Computed values

The etch step (*NH)2(*O)SiF + CH3F(g) → (*NH)(*O)SiF2 + *NH(CH3) (CH3F breaking the Si-N back bond; NH in place of two of the site's O neighbours) on α-cristobalite SiO2(101) with 4.9 single silanols per nm² (1.63 nm² cell) was studied in transition-state theory on ωB97M-V//r2SCAN+rVV10 with a CCSD(T) cluster correction (remark: r2SCAN+rVV10 missed its lab check on barriers; a lower path may exist), where its lg(r/s⁻¹) per free surface site at 25 °C, starting from the gas at a pressure of 1 Torr equals -46.3, its lg(r/s⁻¹) per free surface site at 250 °C, starting from the gas at a pressure of 1 Torr equals -25.8, its lg(r/s⁻¹) per free surface site at 600 °C, starting from the gas at a pressure of 1 Torr equals -14.7, its common logarithm of the elementary-step rate constant in s⁻¹ at 25 °C, referenced to the adsorbed state equals -43.6, its common logarithm of the elementary-step rate constant in s⁻¹ at 250 °C, referenced to the adsorbed state equals -20.2 and its common logarithm of the elementary-step rate constant in s⁻¹ at 600 °C, referenced to the adsorbed state equals -7.7. Within transition-state theory on r2SCAN+rVV10, the ligand transfer F* + SiCl2(CH3)2 → Cl* + SiFCl(CH3)2, which hands Cl to a top Zr atom (originally bonded to 5 F and 3 O) on F-terminated m-ZrO₂(1̄11) (18.0 F nm⁻²) (surface unit cell of 1.33 nm²) (remark: this method missed its lab check on barriers; the products lie above the transition state; the starting site has a lower form; the surface is metastable, as it has a lower form) is found to have a lg(r/s⁻¹) per free surface site at 150 °C, starting from the gas at a pressure of 1 Torr of -7.3, a lg(r/s⁻¹) per free surface site at 250 °C, starting from the gas at a pressure of 1 Torr of -5.9, a lg(r/s⁻¹) per free surface site at 350 °C, starting from the gas at a pressure of 1 Torr of -4.9, a common logarithm of the elementary-step rate constant in s⁻¹ at 150 °C, referenced to the adsorbed state of -1.6, a common logarithm of the elementary-step rate constant in s⁻¹ at 250 °C, referenced to the adsorbed state of 0.9 and a common logarithm of the elementary-step rate constant in s⁻¹ at 350 °C, referenced to the adsorbed state of 2.6. The reaction H(g) + H* → H2(g) (abstraction by a radical) at a surface C atom on H-covered diamond(001)-2×1 (surface cell area 1.01 nm²) was studied in transition-state theory on r2SCAN+rVV10 (remark: this method missed its lab check on barriers), where its log rate (base 10, s⁻¹ per free site) with the gas at 1 Torr as the initial state, at 700 °C equals 5.4 and its log rate (base 10, s⁻¹ per free site) with the gas at 1 Torr as the initial state, at 900 °C equals 5.4. Within transition-state theory on HSE06-D3(BJ)//r2SCAN+rVV10 with a ωB97M-V cluster correction, the reaction H2O(g) → OH* + H* (dissociative adsorption) at two bonded surface atoms (bare Ge and bare Ge) on otherwise H-covered Ge(110) (1.36 nm² cell) (remark: r2SCAN+rVV10 missed its lab check on barriers) is found to have a log rate (base 10, s⁻¹ per free site) with the gas at 1 Torr as the initial state, at 300 °C of -2.6, a log rate (base 10, s⁻¹ per free site) with the gas at 1 Torr as the initial state, at 400 °C of -1.9, a log rate (base 10, s⁻¹ per free site) with the gas at 1 Torr as the initial state, at 500 °C of -1.4, a log k (base 10, s⁻¹) referenced to the adsorbed state, T = 300 °C of 2.1, a log k (base 10, s⁻¹) referenced to the adsorbed state, T = 400 °C of 3.6 and a log k (base 10, s⁻¹) referenced to the adsorbed state, T = 500 °C of 4.8. The etch step F2(g) → F (on a further Ge) + F (on a further Si), with the surface's Ge-Si parted (the first reaction of F2 near the Si-Ge back bond of (*Ge)SiF3; once the site has reacted with 2 F2) on Si₀.₅Ge₀.₅(100)-(2×1) surface, each dimer atom capped by one F (at a site where one Ge atom starts bonded to Si at 2.36, Ge at 2.43, Ge at 2.44, Ge at 2.45 Å, 1.22 nm² cell) was studied in transition-state theory on r2SCAN+rVV10 (remark: this method missed its lab check on barriers; another bond may react more easily; one random arrangement of the alloy; the saddle may be that of another motion), where its lg(r/s⁻¹) per free surface site at 25 °C, starting from the gas at a pressure of 1 Torr equals 4.3, its lg(r/s⁻¹) per free surface site at 250 °C, starting from the gas at a pressure of 1 Torr equals 3.9, its lg(r/s⁻¹) per free surface site at 600 °C, starting from the gas at a pressure of 1 Torr equals 3.8, its common logarithm of the elementary-step rate constant in s⁻¹ at 25 °C, referenced to the adsorbed state equals 11.2 and its common logarithm of the elementary-step rate constant in s⁻¹ at 250 °C, referenced to the adsorbed state equals 11.5. Within transition-state theory on HSE06-D3(BJ)//r2SCAN+rVV10 with a CCSD(T) cluster correction, the etch step (*Si)(*SiH)2Si(OH) + HF(g) → (*Si)(*SiH)SiF(OH) + *SiH2 (HF breaking the Si-Si chain bond) on slab of Si(110) whose top-layer atoms are each capped with one H (1.25 nm² supercell) (remark: r2SCAN+rVV10 missed its lab check on barriers) is found to have a log10 of the rate of passage through the TS in s⁻¹ per free site from the gas-phase reactant at 1 Torr and 25 °C of -26.8, a log10 of the rate of passage through the TS in s⁻¹ per free site from the gas-phase reactant at 1 Torr and 250 °C of -14.2, a log10 of the rate of passage through the TS in s⁻¹ per free site from the gas-phase reactant at 1 Torr and 600 °C of -7.3, a decadic logarithm of the barrier-crossing rate constant in s⁻¹ from the adsorbed state at 25 °C of -23.3, a decadic logarithm of the barrier-crossing rate constant in s⁻¹ from the adsorbed state at 250 °C of -8.2 and a decadic logarithm of the barrier-crossing rate constant in s⁻¹ from the adsorbed state at 600 °C of -0.2. The etch step CF4(g) → CF3 (on 1 Cu) + F (on 3 Cu) (CF4 breaking its C-F bond) on Cu (111) surface, no adsorbates (surface unit cell of 0.88 nm²) was studied in transition-state theory on r2SCAN+rVV10 (remark: not checked against measurements), where its lg(r/s⁻¹) per free surface site at 25 °C, starting from the gas at a pressure of 1 Torr equals -23.9, its lg(r/s⁻¹) per free surface site at 250 °C, starting from the gas at a pressure of 1 Torr equals -11.8, its lg(r/s⁻¹) per free surface site at 600 °C, starting from the gas at a pressure of 1 Torr equals -5.1, its common logarithm of the elementary-step rate constant in s⁻¹ at 25 °C, referenced to the adsorbed state equals -17.0 and its common logarithm of the elementary-step rate constant in s⁻¹ at 250 °C, referenced to the adsorbed state equals -3.8. The etch step (*N)2SiF2 + H2(g) → (*N)SiHF2 + *NH (H2 breaking the Si-N back bond; once the site has reacted with 1 HF; the site also has a dative bond to *NH2) on β-Si₃N₄(0001) terminated with 6.0 NH₂/nm² and 6.0 NH/nm² (surface unit cell of 1.50 nm²) was studied in transition-state theory on ωB97M-V//r2SCAN+rVV10 with a CCSD(T) cluster correction (remark: r2SCAN+rVV10 missed its lab check on barriers), where its lg(r/s⁻¹) per free surface site at 25 °C, starting from the gas at a pressure of 1 Torr equals -28.5, its lg(r/s⁻¹) per free surface site at 250 °C, starting from the gas at a pressure of 1 Torr equals -14.8 and its lg(r/s⁻¹) per free surface site at 600 °C, starting from the gas at a pressure of 1 Torr equals -7.5. The reaction O-H* + MoO2Cl2 → O-MoO2Cl* + HCl (first ligand exchange) on hydroxylated rutile SnO₂(110) with 4.7 terminal OH and 4.7 bridging OH per nm² (surface cell area 1.29 nm²) was studied in transition-state theory on ωB97M-V//r2SCAN+rVV10 (remark: r2SCAN+rVV10 missed its lab check on barriers; sensitive to the slab's thickness), where its log rate (base 10, s⁻¹ per free site) with the gas at 1 Torr as the initial state, at 200 °C equals 3.6, its log rate (base 10, s⁻¹ per free site) with the gas at 1 Torr as the initial state, at 300 °C equals 3.1, its log rate (base 10, s⁻¹ per free site) with the gas at 1 Torr as the initial state, at 400 °C equals 2.8, its log k (base 10, s⁻¹) referenced to the adsorbed state, T = 100 °C equals 3.8, its log k (base 10, s⁻¹) referenced to the adsorbed state, T = 200 °C equals 5.9 and its log k (base 10, s⁻¹) referenced to the adsorbed state, T = 300 °C equals 7.2. Within transition-state theory on RPBE//r2SCAN+rVV10, the reaction Si3H8(g) + H* → SiH3* + Si2H6(g) (exchange with a surface group; the molecule's Si atom gives one of its own H atoms to the leaving group, and takes the surface's) at a surface Si atom on H-covered Si₀.₇₅Ge₀.₂₅(001) 2×1 surface, epitaxially strained by −1.0% to match Si (surface cell area 2.36 nm²) (remark: not checked against measurements; one random arrangement of the alloy) is found to have a log rate (base 10, s⁻¹ per free site) with the gas at 1 Torr as the initial state, at 400 °C of -14.4, a log rate (base 10, s⁻¹ per free site) with the gas at 1 Torr as the initial state, at 600 °C of -10.6, a log rate (base 10, s⁻¹ per free site) with the gas at 1 Torr as the initial state, at 800 °C of -8.2 and a log rate (base 10, s⁻¹ per free site) with the gas at 1 Torr as the initial state, at 1000 °C of -6.6. Within transition-state theory on RPBE//r2SCAN+rVV10, the ligand transfer F* + Al(CH3)3 → CH3* + AlF(CH3)2, which hands CH3 to a top Hf atom (originally bonded to 5 F and 1 O) on am-HfO₂ with 6.7 F per nm² of surface (surface unit cell of 1.19 nm²) (remark: r2SCAN+rVV10 missed its lab check on barriers; a higher saddle may lie on the way; a lower path may exist; one patch of a glass that a learned potential made; the products lie above the transition state; the surface is metastable, as it has a lower form) is found to have a lg(r/s⁻¹) per free surface site at 150 °C, starting from the gas at a pressure of 1 Torr of -13.3, a lg(r/s⁻¹) per free surface site at 250 °C, starting from the gas at a pressure of 1 Torr of -11.1, a lg(r/s⁻¹) per free surface site at 350 °C, starting from the gas at a pressure of 1 Torr of -9.6, a common logarithm of the elementary-step rate constant in s⁻¹ at 150 °C, referenced to the adsorbed state of -2.3, a common logarithm of the elementary-step rate constant in s⁻¹ at 250 °C, referenced to the adsorbed state of 0.4 and a common logarithm of the elementary-step rate constant in s⁻¹ at 350 °C, referenced to the adsorbed state of 2.2. Within transition-state theory on HSE06-D3(BJ)//r2SCAN+rVV10, the ligand transfer F* + TiCl4 → Cl* + TiFCl3, which hands Cl to a top Sn atom (originally bonded to 6 F) on (001)-oriented SnF₄ surface (surface unit cell of 1.65 nm²) (remark: r2SCAN+rVV10 missed its lab check on barriers) is found to have a lg(r/s⁻¹) per free surface site at 150 °C, starting from the gas at a pressure of 1 Torr of -0.1, a lg(r/s⁻¹) per free surface site at 250 °C, starting from the gas at a pressure of 1 Torr of 0.0, a lg(r/s⁻¹) per free surface site at 350 °C, starting from the gas at a pressure of 1 Torr of 0.1, a common logarithm of the elementary-step rate constant in s⁻¹ at 150 °C, referenced to the adsorbed state of 7.5, a common logarithm of the elementary-step rate constant in s⁻¹ at 250 °C, referenced to the adsorbed state of 8.3 and a common logarithm of the elementary-step rate constant in s⁻¹ at 350 °C, referenced to the adsorbed state of 8.8. Within transition-state theory on RPBE//r2SCAN+rVV10, the ligand transfer O* + SO2Cl2 → O-SO2Cl* + Cl*, which hands Cl to a top Ti atom (originally bonded to 5 O) on clean rutile TiO₂(110) surface (surface unit cell of 1.15 nm²) (remark: not checked against measurements; a higher saddle may lie on the way; sensitive to the slab's thickness; the barrier may be largely the molecule's release from another site) is found to have a lg(r/s⁻¹) per free surface site at 150 °C, starting from the gas at a pressure of 1 Torr of -21.7, a lg(r/s⁻¹) per free surface site at 250 °C, starting from the gas at a pressure of 1 Torr of -17.4 and a lg(r/s⁻¹) per free surface site at 350 °C, starting from the gas at a pressure of 1 Torr of -14.4. The reaction SiHCl(g) + H* → SiH2Cl* (insertion in a surface bond) at a surface Si atom at a step's edge on H-terminated 4H-SiC(0001̄) with bilayer steps (surface cell area 2.62 nm²) was studied in transition-state theory on RPBE//r2SCAN+rVV10 (remark: not checked against measurements), where its log rate (base 10, s⁻¹ per free site) with the gas at 1 Torr as the initial state, at 1100 °C equals 0.6, its log rate (base 10, s⁻¹ per free site) with the gas at 1 Torr as the initial state, at 1350 °C equals 0.9 and its log rate (base 10, s⁻¹ per free site) with the gas at 1 Torr as the initial state, at 1600 °C equals 1.1. The reaction In(CH3)3(g) + NH2* → NH(In(CH3)2)* + CH4(g) (exchange with a surface group; the two bonds swap partners) at a surface In atom on H-passivated InN(0001), except at the reaction site (H adatoms at 0.75 per surface atom, one of them on an adjacent In, 1.30 nm² cell) was studied in transition-state theory on r2SCAN+rVV10 (remark: not checked against measurements; a lower path may exist; the surface rearranged as it relaxed), where its log rate (base 10, s⁻¹ per free site) with the gas at 1 Torr as the initial state, at 400 °C equals -3.7, its log rate (base 10, s⁻¹ per free site) with the gas at 1 Torr as the initial state, at 550 °C equals -3.0, its log rate (base 10, s⁻¹ per free site) with the gas at 1 Torr as the initial state, at 700 °C equals -2.5, its log k (base 10, s⁻¹) referenced to the adsorbed state, T = 400 °C equals 4.7, its log k (base 10, s⁻¹) referenced to the adsorbed state, T = 550 °C equals 6.0 and its log k (base 10, s⁻¹) referenced to the adsorbed state, T = 700 °C equals 7.0. Within transition-state theory on RPBE//r2SCAN+rVV10, the reaction SiHCl3(g) → SiHCl2* + Cl* (dissociative adsorption) at the two atoms of one dimer (bare Si and bare Si) on Si(001)-(2×1) with H on the surrounding sites and one subsurface P atom right under the reaction site (surface cell area 2.36 nm²) (remark: r2SCAN+rVV10 missed its lab check on barriers) is found to have a log rate (base 10, s⁻¹ per free site) with the gas at 1 Torr as the initial state, at 400 °C of -5.9, a log rate (base 10, s⁻¹ per free site) with the gas at 1 Torr as the initial state, at 600 °C of -4.3, a log rate (base 10, s⁻¹ per free site) with the gas at 1 Torr as the initial state, at 800 °C of -3.3 and a log rate (base 10, s⁻¹ per free site) with the gas at 1 Torr as the initial state, at 1000 °C of -2.5. The reaction O-Ga(NMe2)2* + H2O → O-Ga(NMe2)(OH)* + HNMe2 (co-reactant's ligand exchange; following O-H* + Ga(NMe2)3 → O-Ga(NMe2)2* + HNMe2; the grafted Ga is bonded to one O and one OH of the surface) on a-InGaZnO₄ with 6.9 OH/nm² (surface cell area 1.16 nm²) was studied in transition-state theory on rev-vdW-DF2//r2SCAN+rVV10 (remark: r2SCAN+rVV10 missed its lab check on barriers; a higher saddle may lie on the way; a lower path may exist; one patch of a glass that a learned potential made), where its log rate (base 10, s⁻¹ per free site) with the gas at 1 Torr as the initial state, at 100 °C equals 1.6, its log rate (base 10, s⁻¹ per free site) with the gas at 1 Torr as the initial state, at 200 °C equals 1.8, its log rate (base 10, s⁻¹ per free site) with the gas at 1 Torr as the initial state, at 300 °C equals 2.0, its log rate (base 10, s⁻¹ per free site) with the gas at 1 Torr as the initial state, at 400 °C equals 2.1, its log k (base 10, s⁻¹) referenced to the adsorbed state, T = 100 °C equals 5.0 and its log k (base 10, s⁻¹) referenced to the adsorbed state, T = 200 °C equals 6.6. Within transition-state theory on ωB97M-V//r2SCAN+rVV10, the reaction In(CH3)3(g) + NH2* → NH(In(CH3)2)* + CH4(g) (exchange with a surface group; the two bonds swap partners) at a surface Al atom on otherwise clean AlN(101̄0) surface (H adsorbed on a neighbouring N atom, 1.23 nm² slab cell) (remark: not checked against measurements; the reference surface relaxed to a lower form; the surface rearranged as it relaxed) is found to have a log rate (base 10, s⁻¹ per free site) with the gas at 1 Torr as the initial state, at 1100 °C of 1.2, a log rate (base 10, s⁻¹ per free site) with the gas at 1 Torr as the initial state, at 1350 °C of 1.1, a log rate (base 10, s⁻¹ per free site) with the gas at 1 Torr as the initial state, at 1600 °C of 1.0, a log k (base 10, s⁻¹) referenced to the adsorbed state, T = 1100 °C of 6.3, a log k (base 10, s⁻¹) referenced to the adsorbed state, T = 1350 °C of 7.3 and a log k (base 10, s⁻¹) referenced to the adsorbed state, T = 1600 °C of 8.1. The reaction Si2H6(g) → SiH3* + SiH3* (dissociative adsorption; SiH3 goes to the Si atom and SiH3 to the Ga atom) at the two atoms of one dimer (bare Si and bare Ga) on otherwise H-terminated Si(001)-(2×1) (surface cell area 2.36 nm²) was studied in transition-state theory on HSE06-D3(BJ)//r2SCAN+rVV10 with a CCSD(T) cluster correction (remark: r2SCAN+rVV10 missed its lab check on barriers), where its log rate (base 10, s⁻¹ per free site) with the gas at 1 Torr as the initial state, at 400 °C equals 0.3, its log rate (base 10, s⁻¹ per free site) with the gas at 1 Torr as the initial state, at 600 °C equals 0.8, its log rate (base 10, s⁻¹ per free site) with the gas at 1 Torr as the initial state, at 800 °C equals 1.2, its log rate (base 10, s⁻¹ per free site) with the gas at 1 Torr as the initial state, at 1000 °C equals 1.5, its log k (base 10, s⁻¹) referenced to the adsorbed state, T = 400 °C equals 7.2 and its log k (base 10, s⁻¹) referenced to the adsorbed state, T = 600 °C equals 8.4.